Formula	Space group	Theory	Formation energy [eV/atom]
ScCuSb2	P4/nmm	r²SCAN	-0.5
Mg2Ir2Zn intermetallic	Immm, no. 71	r²SCAN	-0.3
CdZnCo2F8	Cmmm	r²SCAN+U	-2.4
Cs2CoFeSe4	Fddd	r²SCAN+rVV10	-0.9
potassium indium oxide (K3InO3)	P-1, no. 2	r²SCAN	-1.6
rubidium copper osmium chloride (RbCu2OsCl8)	P-1, no. 2	r²SCAN+rVV10	-1.0
Se5SiY5	C2/m, no. 12	r²SCAN+rVV10	-2.0
NbPt9Cu2 intermetallic	P4/mmm, no. 123	r²SCAN	-0.3